First-principles data

Nb3Se4 in P63/m, point defect Rh_Nb, 8.33% Rh-doped
functional: PBEsol
near-Fermi-level density of states (DOS, window half-width ≈ 0.4 eV): 0.437 states/eV per atom

BaFe2C2 in I4/mmm
functional: r2SCAN
near-Fermi-level density of states (DOS, window half-width ≈ 0.4 eV): 0.706 states/eV per atom

Co5Ga6 in C2/m, neutral point defect V_Ga (12-fold site), 33-atom host supercell
functional: r2SCAN
near-Fermi-level density of states (DOS, window half-width ≈ 0.4 eV): 0.482 states/eV per atom

fcc vanadium dihydride, point defect W_V, site fraction 1/16
functional: PBEsol
near-Fermi-level density of states (DOS, window half-width ≈ 0.4 eV): 0.497 states/eV per atom

BaPd2PSb in I4/mmm, neutral Pd vacancy (next to 4 Sb), 30-atom cell
functional: BLYP
near-Fermi-level density of states (DOS, window half-width ≈ 0.4 eV): 0.420 states/eV per atom

Zr2Pt4S6AsSe5 in Cm, close dopant pair
functional: rVV10
near-Fermi-level density of states (DOS, window half-width ≈ 0.4 eV): 0.221 states/eV per atom

Zr4NbCN4 in R-3m, neutral point defect Nb_Zr (next to 3 C and 3 N), 30-atom host supercell
functional: PBEsol
remark: doubtful: it relaxed to a cell whose proportions differ from the given one's by over 8%
near-Fermi-level density of states (DOS, window half-width ≈ 0.4 eV): 0.333 states/eV per atom

Fe3PtPd3Ni5 in Pm, neutral point defect Fe_Pd (next to 4 Fe, 3 Ni, 3 Pd and 2 Pt), 24-atom host supercell
functional: r2SCAN+rVV10
near-Fermi-level density of states (DOS, window half-width ≈ 0.4 eV): 0.632 states/eV per atom
spin polarisation of the electronic states near the Fermi level: -55.40 %
net spin magnetisation per cell: 32.75 μ_B
maximum atom-resolved spin moment: 3.376 μ_B

AuInSn in F-43m
functional: HISS
remark: doubtful
near-Fermi-level density of states (DOS, window half-width ≈ 0.4 eV): 0.249 states/eV per atom

Ca2InGa3Al4 in P-4m2, neutral point defect V_Ga (4-fold site), 40-atom host supercell
functional: HSEsol
near-Fermi-level density of states (DOS, window half-width ≈ 0.4 eV): 0.234 states/eV per atom

RuCo3CuAl3 in P4mm, neutral point defect Ru_Al (next to 8 Al, 4 Co, 1 Cu and 1 Ru), 32-atom host supercell
functional: r2SCAN+rVV10
near-Fermi-level density of states (DOS, window half-width ≈ 0.4 eV): 0.559 states/eV per atom
spin polarisation of the electronic states near the Fermi level: -44.37 %
net spin magnetisation per cell: 19.86 μ_B
maximum atom-resolved spin moment: 1.982 μ_B

SrCa2YPt in P4/mmm, neutral point defect V_Ca (site 2 of 2), 30-atom host supercell
functional: r2SCAN
near-Fermi-level density of states (DOS, window half-width ≈ 0.4 eV): 0.830 states/eV per atom

Hf2Nb2WC5 in R3m
functional: r2SCAN
near-Fermi-level density of states (DOS, window half-width ≈ 0.4 eV): 0.272 states/eV per atom

Ti5Ga2N3 in R-3m, Hf substituting for Ti (site 1 of 3), 20% Hf
functional: HSEsol
near-Fermi-level density of states (DOS, window half-width ≈ 0.4 eV): 0.340 states/eV per atom

Mg4IrCu3 in P4/mmm, neutral point defect V_Cu (site 3 of 3), 32-atom host supercell
functional: r2SCAN
near-Fermi-level density of states (DOS, window half-width ≈ 0.4 eV): 0.360 states/eV per atom

Ti4ZnGa11 in P4mm, point defect Hf_Ti (site 2 of 4), 25% Hf-doped
functional: r2SCAN-L
near-Fermi-level density of states (DOS, window half-width ≈ 0.4 eV): 0.292 states/eV per atom